r²SCAN gives an O atom (bonded to 3 In; 3.97 Å from the defect) at interstitial H (charge -1; as a hydroxyl; nearest metals Zn at 2.4 Å, In at 2.6 Å, In at 3.0 Å, Ga at 3.2 Å and Ga at 3.2 Å) in amorphous InGaZnO4 of low density (5.24 g/cm³) (remark: not checked against measurements; a learned potential made the glass; metals trap two of the electrons, and in HSE06 such forms are almost never as stable as charge +1; includes a lasting rearrangement of the glass; without the cell's charged background, about 0.2 eV higher per unit of positive charge; with the core hole its sign may differ) a ΔE<sub>B</sub>(O 1s, initial state) with respect to the pristine-film O average of -0.32 eV and an initial-state O 1s core-level binding energy shift relative to the same atom in the defect-free structure of -0.32 eV.